Simulation summary

We ran DD-r2SCAN on Ir on Ti's site in tetragonal SrTiO3 [I4/mcm] (net spin 3 μB at charge +2 and 2 μB at charge +1) (remark: depends on the cell's size; may include a distortion of the host itself; such values missed their lab check) and found that its lattice relaxation energy in charge state +2, starting from the relaxed structure of charge state +1 is 0.87 eV, its HR factor, q = +2, starting at the q = +1 geometry is 16, its effective vibrational energy ħΩ of the charge +2 state along the +2/+1 configuration coordinate is 43 meV, its lattice relaxation energy in charge state +1, starting from the relaxed structure of charge state +2 is 0.89 eV, its HR factor, q = +1, starting at the q = +2 geometry is 16 and its effective vibrational energy ħΩ of the charge +1 state along the +2/+1 configuration coordinate is 45 meV.

We ran B3LYP-D4/C-PCM with no outer waters on [Ce(H3SiO4)(OH)(H2O)6]²⁺ dissolved in water (square antiprismatic, singlet, ligand bound by 1 O, protonated at O ×3; ligand, in any protonation state: silicate) and found that its highest harmonic vibrational frequency is 3831 1/cm.

We ran RPBE//r2SCAN+rVV10 on the etch step (*O)Si(OH)3 + H2O(g) → *OH + Si(OH)4(g) (H2O breaking the last Si-O back bond; once the site has reacted with 2 H2O) on amorphous SiO2 with a surface concentration of 1.4 free –OH sites/nm² (four-coordinate Si site, Si-O = 1.62/1.63/1.63/1.64 Å in the initial state, 1.64 Å bond dissociates, 1.45 nm² periodic cell) (remark: not checked against measurements; one patch of a glass that a learned potential made; one site of one small amorphous model; the surface is metastable, as it has a lower form) and found that its E_ads of the reactant (negative if bound) is -0.65 eV, its ΣE(isolated products) − ΣE(isolated reactants) is 0.25 eV, its E(separated products) − E(separated reactants) at the best site found is 0.18 eV, its ΔE_rxn from isolated reactants to adsorbed products (before desorption) is 0.12 eV and its energy required to desorb the volatile reaction product is 0.13 eV.

When the formation of Ir(acac)* and CH3C(O)CHC(CH2)O* from the adsorbed acetylacetonato complex Ir(CH3C(O)CHC(CH2)O)(acac) on Ir(100) (acac: acetylacetonate) is calculated with RPBE//rev-vdW-DF2 (remark: this method puts whole depositions too far uphill), the reaction energy with each species adsorbed separately is -0.10 eV.

When *AlH(CH3)2F + *RuF4 → *Ru(CH3)F4 + *AlH(CH3)F on the mixed Al/Ru-terminated RuAl(110) surface is calculated with RPBE//rev-vdW-DF2 (remark: this method puts whole depositions too far uphill), the reaction energy with each species adsorbed separately is -0.53 eV.

We ran r2SCAN+rVV10 on the band of the bend of NH bonded to two Si (mixed with the rock of BH2 bonded to B and N; the 3rd highest in wavenumber of 3 such; one mode per cell) at the reacting site after the step N-H* + B2H6 → N-B2H5* + H2 on (0001)-oriented β-Si3N4 with 6.0 NH2 and 6.0 NH surface species per nm² (simulation cell of 1.5 nm²) (remark: such values missed their lab check in r2SCAN+rVV10; the product may have lower forms) and found that its harmonic frequency ω is 799 1/cm.

When gaseous La(NH2)(OiPr)2 (name: amidodiisopropoxolanthanum) is calculated with binary-encounter-Bethe (BEB) theory on G0W0 levels//ωB97X-D3(BJ) (remark: not checked against measurements), the electron-impact ionisation rate coefficient for Maxwellian electrons at kT = 2 eV is 1e-15 m³/s, the electron-impact ionisation rate coefficient for Maxwellian electrons at kT = 3 eV is 7.4e-15 m³/s, the electron-impact ionisation rate coefficient for Maxwellian electrons at kT = 5 eV is 4.5e-14 m³/s and the electron-impact ionisation rate coefficient for Maxwellian electrons at kT = 10 eV is 2.2e-13 m³/s.

We ran r2SCAN+rVV10 on one Cs atom on free-standing monolayer 1T-PtSe2 with one Pt vacancy (at the transition state for passing through) and found that its deformation energy of the sheet is 2.72 eV.

We ran r2SCAN ΔSCF on r2SCAN+rVV10 geometries on a surface Si atom (bonded to 3 Si, and to N of the adsorbate; 1.4 Å below the adsorbate-free surface's top heavy atom; one of 2 alike) beside reacted Zr(NMe2)4 (split into C4H12F2N2Zr (with F2 from the slab, with no bond to the surface) and 2 × C2H6N (on Si)) on Si(100)-(2×1), with one F on each dimer atom (coverage 0.85 per nm²) (remark: its lab check passed, but had no case like this; other products may be lower) and found that its Si 2p3/2 BE (vs. E_vac of the adsorbate-free surface, one-point calibration to experiment) is 106.10 eV, its Si 2p3/2 chemical shift referenced to the substrate's own Si 2p3/2 line is 0.56 eV, its Si 2p3/2 core-level shift excluding final-state screening, relative to the same line of the substrate is 0.30 eV and its Si 2p3/2 XPS shift due to final-state effects, measured from the substrate's own peak is 0.26 eV.

We ran HSE06 on r2SCAN geometries on an In atom (bonded to 6 O; to 5 O without the defect; 2.63 Å from the defect) at interstitial H (charge +1; as a hydroxyl; nearest metals In at 2.6 Å, Zn at 2.7 Å, In at 2.7 Å, Ga at 2.7 Å and In at 3.0 Å) in amorphous In-Ga-Zn-O (In:Ga:Zn = 2:1:2) (remark: such values missed their lab check, which had only other elements; a learned potential made the glass) and found that its ¹¹⁵In quadrupolar coupling constant C_Q is 303 MHz.

When the Y–Y complex (Y_Hf–Y_Hf) in m-hafnium oxide (charge -1, spin 1/2, about C1 symmetry, nucleus: Hf with 7 O at 2.04 to 2.26 Å, 3.89 Å from the atom with the most spin) is calculated with HSE06 hybrid DFT (remark: a lower, rearranged state exists), the Voronoi spin population of the atom is -0.001 electrons and the d-orbital spin population in the atom's PAW sphere is -0.001 electrons.

When the association complex formed by HfH3F and AlH3 in the gas phase before they exchange ligands to yield HfH4 and AlH2F (singlet state) is calculated with ωB97X-D3(BJ), the Hf–F separation for the bond that undergoes scission in the reaction is 1.90 Å, the Mayer bond order (MBO) of the Hf–F bond cleaved during the reaction is 1.03, the Al–H separation for the bond that undergoes scission in the reaction is 1.67 Å, the Mayer bond order (MBO) of the Al–H bond cleaved during the reaction is 0.60, the Hf-H internuclear distance for the bond formed in going from reactants to products is 2.10 Å and the MBO of the Hf–H bond that forms in the reaction is 0.35.

When S replacing Si in 4H-silicon carbide (4H polytype, charge -1, spin 1/2, on the quasi-cubic site of Si, about Cs symmetry, nucleus: C with 4 Si at 1.88 to 1.92 Å, 3.14 Å from the atom with the most spin) is calculated with DD-PBE0 on HSE06 geometries, the isotropic HFCC for ¹³C is 43.8 MHz, the axial component b of the carbon-13 hyperfine tensor (A∥ = a + 2b) is 0.90 MHz and the Voronoi spin population of the atom is 0.013 electrons.

We ran optB88-vdW//rev-vdW-DF2 on SiH3Cl(ads) → SiH2Cl(ads) + H(ads) on NiSi2(111) (Si termination, Ni precoverage 15.6 nm⁻²) (A = 1.15 nm²) (remark: the same calculation in rev-vdW-DF2 missed its lab check on clean surfaces' barriers) and found that its forward barrier Ea,fwd, referenced to the adsorbed reactant is 0.16 eV, its reverse activation barrier from the separately adsorbed products is 0.05 eV and its apparent activation energy relative to the gas-phase reactant is -1.44 eV.

When the recoil ejection of O from the surface of Si0.5Ge0.5 (100) (2×1) dimer-reconstructed surface, one H per dimer atom, with 6.5 extra O/nm² (outward normal kick, O site with 1 O-Ge and 1 O-Si bonds to the surface, 1.23 Å down from the uppermost atom, 1.22 nm² surface cell at 0 K) is calculated with HSE06 on r2SCAN geometries (remark: not checked against measurements), the frozen-geometry removal energy E_rem of neutral O is 7.75 eV.

We ran vdW-DF2 on W(CO)6 on an otherwise clean Cu(100) surface (coverage 0.99 per nm², reacted: split into WC5O5 (on Cu) and CO (on Cu), 1 W-C bond opened) (remark: the same calculation in r2SCAN+rVV10 missed its lab check; other products may be lower) and found that its ΔE_ads, reactive, from the gas phase (exothermic < 0) is -0.58 eV.

When the H⁻ + Mg(NiPr2)⁺ (rearranged) ion-pair channel of gas-phase MgH(NiPr2) under electron impact is calculated with B2GP-PLYP-D3(BJ)//ωB97X-D3(BJ) (remark: not checked against measurements), the thermochemical threshold at 0 K is 8.86 eV.

We ran r2SCAN meta-GGA on Pt replacing Al in ordered In0.25Al0.75As [P-43m] (chemically ordered alloy) (remark: the spin is unsure) and found that its number of unpaired electrons in the +1 charge state is 0.0, its number of unpaired electrons in the 0 charge state is 1, its number of unpaired electrons in the -2 charge state is 1 and its Pt local moment for q = -2 (PAW sphere) is 0.36 Bohr magnetons.

When the aqueous cleavage of the Si-B bond of SiF3-BH3⁻ (a cluster model of boron-doped silicon) by water (3 further explicit waters, in pure water, associative path) is calculated with PBE0-D3(BJ)/SMD//B3LYP-D4 (remark: this method missed its lab check; the change with temperature is unreliable), the base-10 logarithm of the per-bond Eyring rate (s⁻¹) in neat water at 80 °C is -8.5 and the base-10 logarithm of the per-bond Eyring rate (s⁻¹) in neat water at 160 °C is -6.1.

We ran transition-state theory on HSE06-D3(BJ)//r2SCAN+rVV10 on the ligand transfer F* + AlCl(CH3)2 → CH3* + AlFCl(CH3), which hands CH3 to a top In atom (originally bonded to 3 O and 3 F; already with 2 CH3 in place of as many F; already 2.7 Å from its original site) on F-terminated bixbyite In2O3(111) (3.4 F nm⁻²) (cell area 1.78 nm²) (remark: r2SCAN+rVV10 missed its lab check on barriers; the barrier may be largely the molecule's release from another site; the products lie above the transition state; the reagent may bind far more strongly at the surface's O) and found that its log10 of the rate constant (s⁻¹) from the adsorbed state at 150 °C is -7.1, its log10 of the rate constant (s⁻¹) from the adsorbed state at 250 °C is -3.4 and its log10 of the rate constant (s⁻¹) from the adsorbed state at 350 °C is -0.9.

We ran r2SCAN meta-GGA on zinc blende GaN with Zn on 12.5% of the cation sites and Ge on 12.5% of the cation sites (stress-free, one quasi-random Ga36Zn6Ge6N48 cell) (remark: the same calculation in HSE06 missed its lab check) and found that its calculated bandgap energy (counting any defect levels) is 1.53 eV.

When an O atom (bonded to 3 In and 1 Ga; 3.48 Å from the defect) at an O vacancy (charge 0; the missing O was bonded to 4 In; nearest metals In at 1.8 Å, In at 2.1 Å, In at 2.4 Å, In at 2.6 Å and In at 3.8 Å) in amorphous In-Ga-Zn-O (In:Ga:Zn = 3:1:1) is calculated with LAK on r2SCAN geometries (remark: such values missed their lab check; a learned potential made the glass; the sign means little, as η is near 1), the ¹⁷O quadrupolar coupling constant C_Q is 1.80 MHz.

We ran HSE06 on r2SCAN+rVV10 geometries on a bilayer of WSiGeN4 (N-Si-N-W-N-Ge-N from the bottom) in AbBcBbA CaAbAaC stacking (registry given bottom first, anions in caps) (remark: not checked against measurements) and found that its calculated bandgap energy is 1.56 eV.

When tetragonal P42/nmc ZrO2 co-doped with Y on 6.25% of cation sites and Cl on 3.12% of anion sites (fully relaxed, single Zr30Y2O62Cl2 SQS) is calculated with r2SCAN meta-GGA (remark: not checked against measurements), the calculated bandgap energy (counting any defect levels) is 4.15 eV.

We ran rev-vdW-DF2 on an isolated Sn adatom on a 1T-PtSe2 monolayer (adsorption only, no surface reaction) (remark: the same calculation in r2SCAN+rVV10 missed its lab check; the program warned about an electronic state) and found that its Eb = E_slab + E_atom − E_slab+atom is 1.84 eV.

When Hf(CH3OH)(MeCp)2(NH) adsorbed on Hf/N-terminated HfN(100) is calculated with rev-vdW-DF2 (remark: a pose with a barely broken bond is lower; some starts fell apart, so it may be short-lived), the r_max(Hf–C), adsorbate-internal bonds is 2.68 Å, the maximum C–C bond distance in the adsorbate is 1.56 Å, the intra-adsorbate Hf–O bond length is 2.70 Å, the intra-adsorbate C–O bond length is 1.45 Å and the intra-adsorbate Hf–N bond length is 2.09 Å.

When Mg on Ga's site next to interstitial Be in wurtzite GaN [P63mc] (charge +1, Cs symmetry, local vibrational mode: the 8th highest of 8, mostly of atoms other than the defect's Be, in a phonon gap) is calculated with r2SCAN meta-GGA (remark: its lab check passed, but had no case like this), the harmonic frequency ω is 359 1/cm and the harmonic wavenumber (²⁶Mg in place of ²⁴Mg at a Mg 2.26 Å from the defect's Be) is 357 cm-1.

We ran rev-vdW-DF2//r2SCAN+rVV10 on initially bare α-MoO3(010), after replacing 7.0 O per nm² by S (cell area 1.29 nm²) (remark: the slab may be too thin) and found that its ΔV_vac relative to the unmodified surface, referenced to the bulk-like potential in the slab interior is -0.99 eV.

We ran dielectric-dependent range-separated hybrid r2SCAN on Ru_Mo + H adatom pair in a suspended 2H-MoS2 monolayer and found that its most positive stable charge state is 1 e and its minimum stable charge state is -1 e.

When the product complex (PC) for the ligand exchange IrCl3(g) + AlI3(g) → IrCl2I(g) + AlClI2(g) (triplet state) is calculated with ωB97X-D3(BJ), the entropy relative to the separated reactants at 298 K and 1 bar is -183.5 J/(mol K), the Ir–Al distance for the extra bond between the two reactants is 2.75 Å, the Mayer bond order of the additional Ir–Al bond between the two reactants is 0.19, the Ir···I separation in the shorter of the additional bonds joining the reactants is 2.68 Å, the Ir–I Mayer bond order (shorter extra bond linking the reactants) is 0.52 and the d(Ir–I) of the longer extra bond linking the two reactants is 2.79 Å.

When Zr on La's site next to a vacancy of O in hexagonal La2O3 [P-3m1] (charge +2, spin 1/2, on the O site with 4 La at a mean 2.39 Å, about C3v symmetry, nucleus: Zr with 6 O at 2.14 to 2.18 Å, part of the defect, 4.04 Å from the atom with the most spin) is calculated with DD-PBE0 on HSE06 geometries (remark: hardly checked against measurements for such a metal; the isotropic part lacks core polarization), the axial hyperfine parameter b of ⁹¹Zr (defined by A∥ = a + 2b) is -1.56 MHz.

We ran r2SCAN+rVV10 on the band of the symmetric C-H stretch of CH3 bonded to Si (3 modes per cell) at the reacting site after the step SiMe3(NMe2) → SiMe3* + NMe2* on W(110) bearing 0.5 ML O at threefold hollow sites in a (2×1) arrangement (simulation cell of 1.1 nm²) (remark: not checked against measurements; the product may have lower forms) and found that its IR intensity per cell with the field normal to the surface is 9.7 km/mol.